Calculated properties

r2SCAN ΔSCF on r2SCAN+rVV10 geometries gives a C atom (in CO; bonded to O, and to 3 Rh of the surface) of the adsorbed product of the step Ru(dmbd)(CO)3 → Ru(dmbd)(CO)2* + CO* (dmbd = 2,3-dimethylbutadiene) on bare Rh(111) surface (areal coverage of 1.01 per square nanometer) (remark: not checked against measurements; the product may have lower forms) a core-level C 1s binding-energy shift (relative to C bonded to O and Ru in gaseous Ru(dmbd)(CO)3, after adding the adsorbate-free surface's work function) of -2.61 eV, an initial-state part of the C 1s shift (relative to C bonded to O and Ru in gaseous Ru(dmbd)(CO)3, after adding the adsorbate-free surface's work function) of 0.27 eV and a final-state (screening) part of the C 1s shift (relative to C bonded to O and Ru in gaseous Ru(dmbd)(CO)3, after adding the adsorbate-free surface's work function) of -2.88 eV.

r2SCAN ΔSCF on r2SCAN+rVV10 geometries predicts that a C atom (bonded to 2 H and 2 C; one of 2 alike) of intact adsorbed trimethyl(pyrrolidino)silane on amorphous HfO₂ with 6.7 OH groups/nm² (areal coverage of 0.84 per square nanometer) (remark: not checked against measurements; one small patch, and a learned potential made the glass) has a core-level C 1s binding-energy shift (relative to C bonded to 2 H and 2 C in gaseous SiMe3(NC4H8)) of -0.88 eV, an initial-state part of the C 1s shift (relative to C bonded to 2 H and 2 C in gaseous SiMe3(NC4H8)) of 0.31 eV and a final-state (screening) part of the C 1s shift (relative to C bonded to 2 H and 2 C in gaseous SiMe3(NC4H8)) of -1.19 eV.

r2SCAN ΔSCF on r2SCAN+rVV10 geometries predicts that a C atom (bonded to 3 H and O; one of 4 alike) of intact adsorbed Hf(OMe)4 on β-Si3N4(0001) with 6.0 NH2 and 6.0 NH per nm² (coverage 0.67 per nm²) (remark: not checked against measurements) has a core-level C 1s binding-energy shift (relative to C bonded to 3 H and O in gaseous Hf(OMe)4) of -1.55 eV, an initial-state part of the C 1s shift (relative to C bonded to 3 H and O in gaseous Hf(OMe)4) of -0.51 eV and a final-state (screening) part of the C 1s shift (relative to C bonded to 3 H and O in gaseous Hf(OMe)4) of -1.04 eV.

r2SCAN ΔSCF on r2SCAN+rVV10 geometries predicts that a C atom (bonded to 3 H and Si, and to Ti of the surface; one of 2 alike) of intact adsorbed SiMe3(NHSiMe3) on bare (001) surface of C54-TiSi₂ (areal coverage of 0.64 per square nanometer) (remark: not checked against measurements; the thin slab distorts; the surface is metastable, as it has a lower form; a bond of the surface opens) has a core-level C 1s binding-energy shift (relative to C bonded to 3 H and Si in gaseous SiMe3(NHSiMe3), after adding the adsorbate-free surface's work function) of -1.22 eV, an initial-state part of the C 1s shift (relative to C bonded to 3 H and Si in gaseous SiMe3(NHSiMe3), after adding the adsorbate-free surface's work function) of 1.08 eV and a final-state (screening) part of the C 1s shift (relative to C bonded to 3 H and Si in gaseous SiMe3(NHSiMe3), after adding the adsorbate-free surface's work function) of -2.30 eV.

PBEsol ΔSCF on r2SCAN+rVV10 geometries predicts that a C atom (in C2H5O; bonded to 3 H and C) of reacted MeCHO (turned into C2H5O (with H from the slab, on Si)) on H-covered Si(100)-p(2×1) with all dimers doubly occupied (one H per dimer Si) (areal coverage of 0.85 per square nanometer) (remark: not checked against measurements; other products may be lower) has a core-level C 1s binding-energy shift (relative to C bonded to 3 H and C in gaseous MeCHO) of -1.83 eV.

RPBE ΔSCF on r2SCAN+rVV10 geometries gives a C atom (bonded to 3 H and C) of intact adsorbed BuSH on Mo(110), with half a layer of O in threefold hollows (2×1) (coverage 0.89 per nm²) (remark: not checked against measurements; at best metastable, as a reacted form is lower; the hole is probably overscreened in this small cell) a core-level C 1s binding-energy shift (relative to C bonded to 3 H and C in gaseous BuSH, after adding the adsorbate-free surface's work function) of -1.03 eV.

RPBE ΔSCF on r2SCAN+rVV10 geometries gives a C atom (in CHO2; bonded to H and 2 O) of reacted HCOOH (split into CHO2 (on Ti) and H (on N)) on clean (100) surface of TiN (areal coverage of 0.86 per square nanometer) (remark: not checked against measurements; other products may be lower) a core-level C 1s binding-energy shift (relative to C bonded to H and 2 O in gaseous HCOOH, after adding the adsorbate-free surface's work function) of -5.51 eV.

r2SCAN ΔSCF on r2SCAN+rVV10 geometries gives a C atom (bonded to 3 H and Al; one of 2 alike) of intact adsorbed AlMe2Cl on bare Cu(111) (coverage 1.14 per nm²) (remark: not checked against measurements) a core-level C 1s binding-energy shift (relative to C bonded to 3 H and Al in gaseous AlMe2Cl, after adding the adsorbate-free surface's work function) of -2.27 eV, an initial-state part of the C 1s shift (relative to C bonded to 3 H and Al in gaseous AlMe2Cl, after adding the adsorbate-free surface's work function) of 0.06 eV and a final-state (screening) part of the C 1s shift (relative to C bonded to 3 H and Al in gaseous AlMe2Cl, after adding the adsorbate-free surface's work function) of -2.33 eV.